First-principles data

ordered Ga0.75Al0.25P (space group P-43m)
functional: r2SCAN meta-GGA
average linear coefficient of thermal expansion (CTE) at 100 K: 1.1 ppm/K
average linear coefficient of thermal expansion (CTE) at 200 K: 3.7 ppm/K
average linear coefficient of thermal expansion (CTE) at room temperature: 4.9 ppm/K
average linear coefficient of thermal expansion (CTE) at 400 K: 5.4 ppm/K
average linear coefficient of thermal expansion (CTE) at 500 K: 5.6 ppm/K
average linear coefficient of thermal expansion (CTE) at 700 K: 5.9 ppm/K